Simulation summary

compound & symmetry & case & functional & result \\
\hline
KHfS2F & P21/m & Ba on K's site & r2SCAN with HSE06 band edges & transition level above valence band (+1/0) 2.67 eV; transition level below conduction band (+1/0) 0.08 eV \\
SnTi3C(010) surface & Cmcm & top layer Sn, then 2 Ti & r2SCAN meta-GGA & surface energy 1.81 J/m² \\